First-principles data

## the gas-phase ion-pair formation e⁻ + SiF2(NH2)2 → SiF(NH2)2⁺ + F⁻ + e⁻
CCSD(T)//ωB97X-D3(BJ) results
remark: not checked against measurements
thermochemical threshold energy at 0 K: 10.10 eV

## electron-induced cleavage of a free SbH2(SiH3) molecule into neutral SbH2, the SiH3⁺ fragment ion and 2 outgoing electrons
B2GP-PLYP-D3(BJ)//ωB97X-D3(BJ) results
remark: not checked against measurements
thermochemical threshold energy at 0 K: 10.46 eV

## gas-phase dissociative ionization e⁻ + CH2(SiMe3)2 → (CH3)3SiCHSi(CH3)3 + H⁺ + 2 e⁻, parent molecule: bis(trimethylsilyl)methane
PBE0-D3(BJ)//ωB97X-D3(BJ) results
remark: not checked against measurements
thermochemical threshold energy at 0 K: 17.68 eV

## gas-phase ion-pair formation e⁻ + GaF3(NCMe) → GaF2(NCMe)⁺ + F⁻ + e⁻, NCMe: acetonitrile
ωB97M-V//ωB97X-D3(BJ) results
remark: not checked against measurements
thermochemical threshold energy at 0 K: 9.00 eV